Crystal	Case	Method	Remark	Result
Ge(100)-(2×1):SH,H with one SH and one H per dimer and the SH groups aligned along one side of the row	reaction S-H* + MoO2Cl2 → S-MoO2Cl* + HCl (first ligand exchange), 1.28 nm² cell	r²SCAN+rVV10	-	d(H–Cl) at the TS (bond formed) 1.51 angstrom; d(Mo–S) at the TS (bond formed) 2.50 angstrom; R(S-H) in the transition-state geometry, bond broken 1.67 angstrom; R(Mo-Cl) in the transition-state geometry, bond broken 2.66 angstrom; lower bound on the magnitude of the imaginary frequency at the transition state 375 cm^-1
SiC (4H polytype, (0001) surface, one OH bound to each top Si)	reaction O-H* + MoOCl4 → O-MoOCl3* + HCl, 0.98 nm² cell	r²SCAN+rVV10	on the hexagonally stacked one of this polytype's two terraces	dTS(H–Cl) of the bond formed in the reaction 1.37 angstrom; dTS(Mo–O) of the bond formed in the reaction 1.93 angstrom; O–H separation at the saddle point for the bond that breaks 1.50 angstrom; Mo–Cl separation at the saddle point for the bond that breaks 2.89 angstrom; lower bound on the magnitude of the imaginary vibrational frequency at the transition state 50 cm^-1; zero-point energy correction to the transition-state energy relative to the separated reactants -0.10 eV
(101) surface of α-cristobalite SiO2 with 4.9 Q³ silanols per nm²	reaction O-ZrCl3* + H → O-ZrCl2* + HCl (ligand's removal by a hydrogen atom; following O-H* + ZrCl4 → O-ZrCl3* + HCl; the grafted Zr is bonded to one O and one OH of the surface), 1.63 nm² cell	r²SCAN+rVV10	-	TS bond length of the new H-Cl bond 1.73 angstrom; saddle-point distance R(Zr···Cl) of the bond broken in the reaction 2.39 angstrom; transition-state ν_imag (lower bound) 782 cm^-1
amorphous HfO2 with 6.7 OH/nm²	reaction O-H* + SiMe3Cl → O-SiMe3* + HCl (SiMe3Cl = chlorotrimethylsilane), 1.19 nm² cell	r²SCAN+rVV10	one patch of a glass that a learned potential made	dTS(H–Cl) of the bond formed in the reaction 2.22 angstrom; dTS(Si–O) of the bond formed in the reaction 2.04 angstrom; O–H separation at the saddle point for the bond that breaks 0.97 angstrom; Si–Cl separation at the saddle point for the bond that breaks 2.36 angstrom; lower bound on the magnitude of the imaginary vibrational frequency at the transition state 113 cm^-1; zero-point energy correction to the transition-state energy relative to the separated reactants 0.02 eV
hydroxylated β-Ga2O3(010) with a terminal-OH coverage of 5.8 per nm² and a bridging-OH coverage of 5.8 per nm²	reaction O-H* + HfCl4 → O-HfCl3* + HCl (first ligand exchange), 1.37 nm² cell	r²SCAN+rVV10	-	d(H–Cl) at the TS (bond formed) 1.35 angstrom; d(Hf–O) at the TS (bond formed) 1.94 angstrom; R(O-H) in the transition-state geometry, bond broken 1.63 angstrom; R(Hf-Cl) in the transition-state geometry, bond broken 3.66 angstrom; lower bound on the magnitude of the imaginary frequency at the transition state 144 cm^-1
amorphous Al2O3 with 7.2 OH per square nanometre, following O-H* + WCl5 → O-WCl4* + HCl	reaction WCl4* + H2 → WHCl3* + HCl, 1.11 nm² cell	r²SCAN+rVV10	one patch of a glass that a learned potential made; the precursor's own reaction is doubtful; the slab has a lower form	dTS(H–Cl) of the bond formed in the reaction 1.66 angstrom; dTS(W–H) of the bond formed in the reaction 1.87 angstrom; transition-state distance of the cleaved H-H bond 0.91 angstrom; W–Cl separation at the saddle point for the bond that breaks 3.15 angstrom; lower bound on the magnitude of the imaginary vibrational frequency at the transition state 199 cm^-1; zero-point energy correction to the transition-state energy relative to the separated reactants 0.13 eV
amorphous Ta2O5 with 4.7 OH groups per square nanometer and surface-bound MoCl4 and Cl from MoCl5 dissociation (one surface oxygen atom abstracted by the molybdenum atom in the relaxed product)	reaction MoOCl4* + H2 → MoHOCl3* + HCl, 1.27 nm² cell	r²SCAN+rVV10	one patch of a glass that a learned potential made; the precursor's own reaction is doubtful; the reference surface relaxed to a lower form; the slab has a lower form	dTS(H–Cl) of the bond formed in the reaction 1.58 angstrom; dTS(Mo–H) of the bond formed in the reaction 1.84 angstrom; transition-state distance of the cleaved H-H bond 0.97 angstrom; Mo–Cl separation at the saddle point for the bond that breaks 3.08 angstrom; lower bound on the magnitude of the imaginary vibrational frequency at the transition state 179 cm^-1; zero-point energy correction to the transition-state energy relative to the separated reactants 0.09 eV
Si(100) (2×1) surface with two H per dimer, one on each dimer atom	reaction Si-H* + Si(nPr)Cl3 → Si-Si(nPr)Cl2* + HCl (ligand exchange on a hydrogen-ended surface), 1.18 nm² cell	r²SCAN+rVV10	-	d(H–Cl) at the TS (bond formed) 1.92 angstrom; d(Si–Si) at the TS (bond formed) 2.73 angstrom; R(Si-H) in the transition-state geometry, bond broken 1.75 angstrom; R(Si-Cl) in the transition-state geometry, bond broken 3.09 angstrom; lower bound on the magnitude of the imaginary frequency at the transition state 510 cm^-1
amorphous InGaZnO4 with a surface OH density of 6.9 nm⁻²	reaction O-GaCl2* + H2O → O-GaCl(OH)* + HCl (co-reactant's ligand exchange; following O-H* + GaCl3 → O-GaCl2* + HCl; the grafted Ga is bonded to one O and one OH of the surface), 1.16 nm² cell	r²SCAN+rVV10	one patch of a glass that a learned potential made	TS bond length of the new H-Cl bond 1.47 angstrom; TS bond length of the new Ga-O bond 1.86 angstrom; saddle-point distance R(O···H) of the bond broken in the reaction 1.33 angstrom; saddle-point distance R(Ga···Cl) of the bond broken in the reaction 3.24 angstrom
hydroxylated m-ZrO2(001) (7.5 bridging OH nm⁻²)	reaction O-H* + HfCl4 → O-HfCl3* + HCl (first ligand exchange), 1.07 nm² cell	r²SCAN+rVV10	the saddle covers only a later part of the step	d(H–Cl) at the TS (bond formed) 1.44 angstrom; d(Hf–O) at the TS (bond formed) 2.03 angstrom; R(O-H) in the transition-state geometry, bond broken 1.42 angstrom; R(Hf-Cl) in the transition-state geometry, bond broken 3.45 angstrom; lower bound on the magnitude of the imaginary frequency at the transition state 521 cm^-1
Si0.5Ge0.5 (100) (2x1, H termination, 1 H/dimer atom)	reaction Si-H* + SiH2Cl2 → Si-SiH2Cl* + HCl (ligand exchange on a hydrogen-ended surface), 1.22 nm² cell	r²SCAN+rVV10	one random arrangement of the alloy	d(H–Cl) at the TS (bond formed) 1.88 angstrom; d(Si–Si) at the TS (bond formed) 2.68 angstrom; R(Si-H) in the transition-state geometry, bond broken 1.71 angstrom; R(Si-Cl) in the transition-state geometry, bond broken 2.71 angstrom; lower bound on the magnitude of the imaginary frequency at the transition state 484 cm^-1
wurtzite CoO(0001) with 5.7 bridging OH per nm² (a model of cobalt's native oxide)	reaction O-H* + MoO2Cl2 → O-MoO2Cl* + HCl, 1.40 nm² cell	r²SCAN+rVV10	a structure isn't fully relaxed; other bonds change too	dTS(H–Cl) of the bond formed in the reaction 1.84 angstrom; dTS(Mo–O) of the bond formed in the reaction 2.09 angstrom; O–H separation at the saddle point for the bond that breaks 1.01 angstrom; lower bound on the magnitude of the imaginary vibrational frequency at the transition state 112 cm^-1